First-principles data

Task: estimate the DD-r2SCAN result for interstitial N in InGaZnO4 (P2/m) (with its cations ordered, in its lowest form at each charge) (remark: not checked against measurements).
Answer: relaxation volume (charge +2, Fermi level at the valence band top) 16.7 Å³ and relaxation volume (charge +2, Fermi level at the conduction band bottom) 24.1 Å³